Q: What does r2SCAN+U give for orthorhombic Fe1 La3 O6 [Cmc2_1, #36]?
A: The hole effective mass along c is 4.4 m0, the b-axis hole mass m_h,b is 5.5 m0 and the hole effective mass along [100] is 30 m0.